Ga2TeS2 (space group Cc) was studied in HSE06 hybrid DFT, where its calculated least direct gap equals 1.38 eV.